{"formula": "orthorhombic barium rhenium hydride (BaReH₉)", "sg": "Cmcm, No. 63", "xc": "r2SCAN", "Ba RMS displacement per axis at 298 K [Å]": 0.118, "Re RMS displacement per axis at 298 K [Å]": 0.102, "H RMS displacement per axis at 298 K [Å]": 0.204}
{"formula": "AgHg2GaS4", "sg": "I-42m", "xc": "r2SCAN", "Ag RMS displacement per axis at 298 K [Å]": 0.185, "Hg RMS displacement per axis at 298 K [Å]": 0.185, "Ga RMS displacement per axis at 298 K [Å]": 0.112, "S RMS displacement per axis at 298 K [Å]": 0.129}